{"compound": "orthorhombic IrNiGeSi", "space_group": "Pmn21", "system": "(100) surface, 7.1 Å film", "method": "PET-OMat-S (machine-learned potential)", "γ_surf [J m⁻²]": 1.64}
{"compound": "rhombohedral Li5Bi", "space_group": "R32", "system": "(10-10) surface, 9.1 Å film", "method": "PBE", "γ_surf [J m⁻²]": 0.39}
{"compound": "BaS2", "space_group": "Cmmm", "system": "(100) surface, 8.6 Å film", "method": "PBE", "γ_surf [J m⁻²]": 0.71}
{"compound": "tetragonal ZrO2", "space_group": "P42/nmc", "system": "(100) surface, 10.8 Å film", "method": "PBE", "remark": "doubtful: it includes the strain energy of another functional's geometry", "γ_surf [J m⁻²]": 0.94, "measured": "ZrO2 (tetragonal, P42/nmc): mean surface energy = 0.9 J/m² (powder, nanostructure, surface enthalpy, nanocrystalline, area from XRD crystallite size, oxide melt solution calorimetry)"}
{"compound": "löllingite-type RuAs2", "system": "(010) surface, 15.4 Å film", "method": "PET-OMat-S (machine-learned potential)", "γ_surf [J m⁻²]": 1.21}
{"compound": "trigonal Cd6S3TeSe2", "space_group": "P31m", "system": "(10-10) surface, 19.5 Å film", "method": "Stillinger-Weber (force field)", "γ_surf [J m⁻²]": 0.80}
{"compound": "argutite (GeO2)", "system": "(110) surface, 6.3 Å film", "method": "r²SCAN", "remark": "doubtful: it includes the strain energy of another functional's geometry", "γ_surf [J m⁻²]": 0.96}
{"compound": "orthorhombic CoNiSi4", "space_group": "Pmmn", "system": "(100) surface, 5.6 Å film", "method": "r²SCAN", "remark": "doubtful: it includes the strain energy of another functional's geometry", "γ_surf [J m⁻²]": 1.81}
{"compound": "orthorhombic NiGe", "space_group": "Pnma", "system": "(001) surface, 8.6 Å film", "method": "PBEsol", "γ_surf [J m⁻²]": 1.69}
{"compound": "β-Li5AlO4", "system": "(010) surface, 6.4 Å film", "method": "rigid-ion Morse (force field)", "γ_surf [J m⁻²]": 1.02}
{"compound": "MoAs", "space_group": "I41md", "system": "(110) surface, 5.9 Å film", "method": "PBEsol", "γ_surf [J m⁻²]": 1.81}
{"compound": "monoclinic In4AlP3Sb2", "space_group": "Cm", "system": "(010) surface, 6.4 Å film", "method": "SevenNet-0 (machine-learned potential)", "γ_surf [J m⁻²]": 0.41}
{"compound": "monoclinic IrCoGeSi", "space_group": "P21", "system": "(001) surface, 14.1 Å film", "method": "r²SCAN", "γ_surf [J m⁻²]": 1.45}
{"compound": "tetragonal CaPbB4C4", "space_group": "I422", "system": "(100) surface, 8.1 Å film", "method": "MACE-MPA-0 (machine-learned potential)", "γ_surf [J m⁻²]": 2.17}
{"compound": "rock-salt TiN", "space_group": "Fm-3m", "system": "(001) surface, 14.7 Å film", "method": "PBE", "remark": "doubtful: it includes the strain energy of another functional's geometry", "γ_surf [J m⁻²]": 1.31}
{"compound": "orthorhombic TiSiO4", "space_group": "Pmn21", "system": "(100) surface, 5.6 Å film", "method": "MACE-MPA-0 (machine-learned potential)", "remark": "doubtful: a label or description may not fit the structure that was computed", "γ_surf [J m⁻²]": 0.58}
{"compound": "orthorhombic GaAl2Sb3", "space_group": "Imm2", "system": "(100) surface, 8.7 Å film", "method": "revPBE+D3", "remark": "doubtful: it includes the strain energy of another functional's geometry", "γ_surf [J m⁻²]": 0.73}
{"compound": "orthorhombic Hf2NbN3", "space_group": "Immm", "system": "(001) surface, 9.5 Å film", "method": "PBEsol", "γ_surf [J m⁻²]": 2.96}
{"compound": "rhombohedral CaHfO2F2", "space_group": "R3m", "system": "(11-20) surface, 7.3 Å film", "method": "PBE", "remark": "doubtful: it includes the strain energy of another functional's geometry", "γ_surf [J m⁻²]": 0.40}
{"compound": "orthorhombic VCoSi", "space_group": "Pnma", "system": "(010) surface, 8.8 Å film", "method": "PBE", "remark": "doubtful: it includes the strain energy of another functional's geometry", "γ_surf [J m⁻²]": 2.95}
{"compound": "KCaCO3F", "space_group": "P-6m2", "system": "(11-20) surface, 10.3 Å film", "method": "WC", "remark": "doubtful: it includes the strain energy of another functional's geometry", "γ_surf [J m⁻²]": 0.52}
{"compound": "C54 TiSi2", "system": "(001) surface, 12.7 Å film", "method": "revPBE", "remark": "doubtful: it includes the strain energy of another functional's geometry", "γ_surf [J m⁻²]": 1.72}
{"compound": "rhombohedral CsGeCl3", "space_group": "R3m", "system": "(11-20) surface, 7.7 Å film", "method": "PBEsol", "remark": "doubtful: it includes the strain energy of another functional's geometry", "γ_surf [J m⁻²]": 0.08}
{"compound": "hexagonal NiAl", "space_group": "P6/mmm", "system": "(10-11) surface, 7.6 Å film", "method": "PBE", "remark": "doubtful: it includes the strain energy of another functional's geometry", "γ_surf [J m⁻²]": 2.46}
{"compound": "orthorhombic tridymite (SiO2)", "space_group": "C2221", "system": "(110) surface, 13.1 Å film", "method": "LDA", "remark": "doubtful: it includes the strain energy of another functional's geometry", "γ_surf [J m⁻²]": 1.83, "measured": "SiO2 (amorphous): mean surface energy = 0.26 J/m² (296 K, total surface energy (enthalpy), heat of solution)"}
{"compound": "trigonal In3AsSb2", "space_group": "P3m1", "system": "(11-20) surface, 4.5 Å film", "method": "PET-MAD-S 1.6 (machine-learned potential)", "γ_surf [J m⁻²]": 0.41}
{"compound": "orthorhombic PtNiSi2", "space_group": "Pmc21", "system": "(010) surface, 11.5 Å film", "method": "SevenNet-0 (machine-learned potential)", "γ_surf [J m⁻²]": 1.61}
{"compound": "SrAg2As2", "space_group": "P4/nmm", "system": "(100) surface, 4.4 Å film", "method": "PBEsol", "γ_surf [J m⁻²]": 0.71}
{"compound": "rhombohedral Be3CdS3Se", "space_group": "R3m", "system": "(11-20) surface, 9.0 Å film", "method": "PBE", "remark": "doubtful: it includes the strain energy of another functional's geometry", "γ_surf [J m⁻²]": 0.05}
{"compound": "tetragonal Fe2As", "space_group": "P4/nmm", "system": "(100) surface, 9.2 Å film", "method": "MACE-MPA-0 (machine-learned potential)", "γ_surf [J m⁻²]": 1.15}
{"compound": "InAlNSb", "space_group": "P3m1", "system": "(11-20) surface, 5.8 Å film", "method": "PET-OMAD-S (machine-learned potential)", "γ_surf [J m⁻²]": 0.39}
{"compound": "LiGaS2", "space_group": "Pna21", "system": "(100) surface, 9.8 Å film", "method": "LDA", "remark": "doubtful: it includes the strain energy of another functional's geometry", "γ_surf [J m⁻²]": 0.62}